PBEsol run on SnGeSi (P-3m1), -2.25% uniaxial strain along [11-20] finished: volume = 25.1 Å³ per atom
LDA run on SnGeSeTe (Pm), +1.8% shear strain between [100] and [010] (remark: doubtful: the gap is so narrow that the bands may be inverted) finished: mean electron effective mass = 0.19 electron masses
LAK run on Pb2HfTiO6 (Amm2) (remark: doubtful) finished: mean electron effective mass = 1.28 electron masses
PBE run on Ge2Si (I4/mmm) finished: volume = 18.9 Å³ per atom